At the r²SCAN+rVV10 level, KLi3Ca4Cl12 [Im-3] shows a volume of 24.9 Å³/atom.